Computed values

We ran DFT-r2SCAN on an O atom (bonded to 3 In and 1 Ga; 2.71 Å from the defect) at an O vacancy (charge +2; the missing O was bonded to 3 In and 1 Zn; nearest metals In at 2.2 Å, In at 2.4 Å, In at 2.4 Å, Zn at 2.9 Å and Ga at 3.5 Å) in amorphous 2:1:1 indium-gallium-zinc oxide (remark: such values missed their lab check; a learned potential made the glass; includes a lasting rearrangement of the glass) and found that its electric quadrupole coupling constant C_Q of the O-17 nucleus is 2.03 MHz and its quadrupolar asymmetry is 0.36. We ran DFT-r2SCAN on an O atom (bonded to 4 In at 2.13 to 2.38 Å) in amorphous In-Ga oxide (In:Ga = 1:2) (defect-free, quenched sample 4) (remark: such values missed their lab check; a learned potential made the glass) and found that its electric quadrupole coupling constant C_Q of the O-17 nucleus is 2.91 MHz and its quadrupolar asymmetry is 0.83. We ran DFT-r2SCAN on an O atom (bonded to 2 Ga and 1 Zn at 1.83 to 2.03 Å) (the higher in coupling of 2 such) in amorphous Ga-Zn oxide (Ga:Zn = 1:1) (defect-free, quenched sample 6) (remark: such values missed their lab check; a learned potential made the glass) and found that its electric quadrupole coupling constant C_Q of the O-17 nucleus is 5.18 MHz and its quadrupolar asymmetry is 0.08. We ran DFT-r2SCAN on an O atom (neighbours In at 2.17 Å (which has 6 O), In at 2.17 Å (6 O), In at 2.24 Å (6 O), In at 2.30 Å (5 O); 2.86 Å from the defect) at an O vacancy with one H 2.1 Å away (charge -1; as H on metal; the missing O was bonded to 3 In; the metals nearest to the vacant site are In at 1.7 Å, In at 1.8 Å, In at 2.2 Å, In at 3.6 Å and In at 3.9 Å) in amorphous In-Zn-O with In:Zn = 5:1 (remark: such values missed their lab check; a learned potential made the glass; the structure isn't a minimum in HSE06; metals trap two of the electrons, and in HSE06 such forms are almost never as stable as charge +1) and found that its electric quadrupole coupling constant C_Q of the O-17 nucleus is -2.96 MHz and its quadrupolar asymmetry is 0.59. When an O atom (bonded to 4 In; 3.13 Å from the defect) at interstitial H (charge -1; as a hydroxyl; nearest metals In at 2.3 Å, In at 2.6 Å, In at 2.7 Å, In at 2.9 Å and In at 3.0 Å) in am-In2O3 is calculated with DFT-r2SCAN (remark: such values missed their lab check; a learned potential made the glass; metals trap two of the electrons, and in HSE06 such forms are almost never as stable as charge +1; includes a lasting rearrangement of the glass), the electric quadrupole coupling constant C_Q of the O-17 nucleus is 3.17 MHz and the quadrupolar asymmetry is 0.18. We ran HSE06 on r2SCAN geometries on an O atom (bonded to 2 In, 1 Ga and 1 Zn; 3.01 Å from the defect) at interstitial H (charge -1; as a hydroxyl; nearest metals Ga at 2.5 Å, Ga at 2.5 Å, In at 2.6 Å, In at 2.7 Å and In at 2.8 Å) in amorphous 4:1:1 indium-gallium-zinc oxide (remark: such values missed their lab check; a learned potential made the glass; the structure isn't a minimum in HSE06; metals trap two of the electrons, and in HSE06 such forms are almost never as stable as charge +1) and found that its electric quadrupole coupling constant C_Q of the O-17 nucleus is -0.98 MHz. When an O atom (bonded to 2 In and 2 Ga; to 1 In and 2 Ga without the defect; 3.31 Å from the defect) at interstitial H (charge +1; as a hydroxyl; nearest metals Ga at 2.6 Å, In at 2.7 Å, In at 2.7 Å, Ga at 3.0 Å and Zn at 3.4 Å) in am-InGaZnO4 is calculated with HSE06 on r2SCAN geometries (remark: such values missed their lab check; a learned potential made the glass; includes a lasting rearrangement of the glass), the electric quadrupole coupling constant C_Q of the O-17 nucleus is -2.64 MHz. When an O atom (bonded to 3 In; 3.23 Å from the defect) at an O vacancy holding one H (charge -1; as H on metal; the missing O was bonded to 3 In and 1 Ga; nearest metals Ga at 1.9 Å, In at 2.4 Å, In at 2.6 Å, In at 2.7 Å and In at 3.1 Å) in amorphous In-Ga-O with In:Ga = 1:1 is calculated with LAK on r2SCAN geometries (remark: such values missed their lab check; a learned potential made the glass; it may ionize in a larger cell; metals trap two of the electrons, and in HSE06 such forms are almost never as stable as charge +1; includes a lasting rearrangement of the glass), the electric quadrupole coupling constant C_Q of the O-17 nucleus is 4.32 MHz. When an O atom (bonded to 3 In and 1 Ga; to 3 In and 1 Zn without the defect; 2.49 Å from the defect) at an O vacancy holding one H (charge +1; as H on metal; the missing O was bonded to 1 In, 1 Ga and 1 Zn; nearest metals In at 1.7 Å, Zn at 2.1 Å, Ga at 2.4 Å, In at 3.2 Å and In at 3.4 Å) in amorphous 2:3:1 indium-gallium-zinc oxide is calculated with LAK on r2SCAN geometries (remark: such values missed their lab check; a learned potential made the glass; includes a lasting rearrangement of the glass), the electric quadrupole coupling constant C_Q of the O-17 nucleus is -2.83 MHz. When an O atom (bonded to 1 In, 1 Ga and 2 Zn; 3.43 Å from the defect) at an O vacancy (charge +2; the missing O was bonded to 1 In, 1 Ga and 1 Zn; nearest metals Zn at 2.4 Å, Ga at 2.8 Å, In at 2.9 Å, Ga at 3.1 Å and Ga at 3.2 Å) in amorphous 1:2:1 indium-gallium-zinc oxide is calculated with HSE06 on r2SCAN geometries (remark: such values missed their lab check; a learned potential made the glass), the electric quadrupole coupling constant C_Q of the O-17 nucleus is 4.28 MHz. We ran HSE06 on r2SCAN geometries on an O atom (bonded to 1 In, 1 Ga and 2 Zn at 1.91 to 2.19 Å) in amorphous 2:1:2 indium-gallium-zinc oxide (pristine structure from quench run 6) (remark: such values missed their lab check; a learned potential made the glass) and found that its electric quadrupole coupling constant C_Q of the O-17 nucleus is 2.06 MHz. When an O atom (bonded to 1 Ga and 3 Zn at 1.86 to 2.19 Å) in amorphous Ga-Zn-O with Ga:Zn = 1:2 (pristine structure from quench run 7) is calculated with HSE06 on r2SCAN geometries (remark: such values missed their lab check; a learned potential made the glass; the sign means little, as η is near 1), the electric quadrupole coupling constant C_Q of the O-17 nucleus is 3.28 MHz. We ran HSE06 on r2SCAN geometries on an O atom (bonded to 1 In, 1 Ga and 1 Zn; 3.28 Å from the defect) at interstitial H (charge -1; as H on metal; nearest metals Zn at 1.6 Å, Zn at 1.8 Å, Zn at 3.0 Å, Zn at 3.6 Å and Ga at 3.7 Å) in amorphous 3:1:2 indium-gallium-zinc oxide (remark: such values missed their lab check; a learned potential made the glass; usually not the lowest form at this charge; includes a lasting rearrangement of the glass) and found that its electric quadrupole coupling constant C_Q of the O-17 nucleus is 5.34 MHz. We ran LAK on r2SCAN geometries on an O atom (bonded to 2 In and 2 Zn; 3.18 Å from the defect) at an O vacancy (charge +2; the missing O was bonded to 2 In and 2 Zn; nearest metals Zn at 2.4 Å, In at 2.6 Å, Zn at 2.6 Å, In at 2.7 Å and In at 3.3 Å) in amorphous 5:1:3 indium-gallium-zinc oxide (remark: such values missed their lab check; a learned potential made the glass; includes a lasting rearrangement of the glass) and found that its electric quadrupole coupling constant C_Q of the O-17 nucleus is -2.15 MHz. We ran HSE06 on r2SCAN geometries on an O atom (bonded to 2 In and 2 Zn; 2.76 Å from the defect) at an O vacancy holding two H (charge +2; as one H on metal and a hydroxyl; the missing O was bonded to 1 In and 3 Zn; nearest metals In at 1.9 Å, Zn at 2.2 Å, Zn at 2.2 Å, Zn at 2.3 Å and In at 3.3 Å) in amorphous In-Zn-O with In:Zn = 1:3 (remark: such values missed their lab check; a learned potential made the glass) and found that its electric quadrupole coupling constant C_Q of the O-17 nucleus is -2.56 MHz. When an O atom (bonded to 3 Ga; 3.55 Å from the defect) at interstitial H (charge -1; as H on metal; nearest metals Ga at 1.6 Å, Ga at 2.5 Å, Ga at 2.9 Å, Ga at 3.0 Å and Ga at 3.2 Å) in amorphous Ga-Zn-O with Ga:Zn = 2:1 is calculated with DFT-r2SCAN (remark: such values missed their lab check; a learned potential made the glass; usually not the lowest form at this charge), the electric quadrupole coupling constant C_Q of the O-17 nucleus is 5.98 MHz and the quadrupolar asymmetry is 0.68.